Calculated properties

DD-PBE0 run on tetragonal CdZn2STe2 [I-4m2], +3% axial strain along [001] at fixed cross-section finished: calculated minimum vertical band gap = 1.473 eV
DFT (PBEsol) run on tetragonal ordered Cd0.2Zn0.8S0.8Se0.2 [I-4m2] finished: electron effective mass m* = 0.14 m0
DFT (PBEsol) run on ZrVNb2N4 [Pmm2] finished: E_f = -1.36 eV/atom
DFT-LDA run on α-SnS [Pnma], ε_biax = +3% in the (001) plane (remark: without LO-TO splitting) finished: highest-frequency Γ mode without LO–TO splitting = 274 cm-1